Simulation summary

compound  symmetry  system  functional  remark  result
rhombohedral YInSe₂  R3m  -  BEEF-vdW  -  E_f -1.34 eV per atom
orthorhombic TiCoCuAl  Pmmm  -  LDA  -  near-Fermi-level density of states (DOS, window half-width ≈ 0.2 eV) 0.776 states/eV per atom; mean Fermi speed 3.342 10⁵ m/s
rhombohedral Ba₂AgAs  R3̄m  -  PBEsol  -  elastic tensor component C13 17.70 GPa; elastic tensor component C33 25.22 GPa; elastic tensor component C44 16.50 GPa; ν_H 0.280; polycrystalline longitudinal elastic wave velocity v_l 2.769 km/s; polycrystalline transverse sound velocity 1.531 km/s
Na2LiFe3O6  C2/m  -  PBEsol  -  net magnetization 0.42 μB per atom
orthorhombic CaZr₂SO₈  Cmmm  -  HISS  -  theoretical minimum vertical band gap 4.763 eV; hole effective mass m_h* harmonically averaged over directions 2.574 m_0; G_H 106.1 GPa; isotropic Young's modulus in the Voigt–Reuss–Hill (VRH) scheme 274.4 GPa; ν_H 0.293; polycrystalline longitudinal elastic wave velocity v_l 8.748 km/s
cubic FeIr₇  Fm3̄m  -  BEEF-vdW  not the ground state  maximum site-projected spin moment 3.132 μ_B; ν_H 0.238; polycrystalline longitudinal elastic wave velocity v_l 5.199 km/s; polycrystalline transverse sound velocity 3.047 km/s; Debye temperature from elastic wave velocities 413.0 K
tetragonal NbNi₂Cu  I4/mmm  -  HSE06  without LO-TO splitting  highest Γ-point phonon frequency 240 cm⁻¹
orthorhombic Hf₃Se  Cmcm  -  r2SCAN+rVV10  -  cell volume per atom 19.8 Å³ per atom
orthorhombic ordered Sn₀.₅Ge₀.₄Si₀.₁  Imm2  [001], [100] shear strain component = +2.25%  N12  -  near-Fermi-level density of states (DOS, window half-width ≈ 0.2 eV) 0.092 states/eV per atom; strain energy 1.630 meV per atom; τ 0.821 GPa
tetragonal YAsTe  P4/nmm  3 GPa  PET-OMat-S (machine-learned potential)  without LO-TO splitting  highest Γ-point phonon frequency 193 cm⁻¹
Pb4SiGe3  P3m1  -  r2SCAN+D3(BJ)  -  E_f 0.31 eV per atom
Ca2Al3  Immm  -  HSE06  -  near-Fermi-level density of states (DOS, window half-width ≈ 0.2 eV) 0.468 states/eV per atom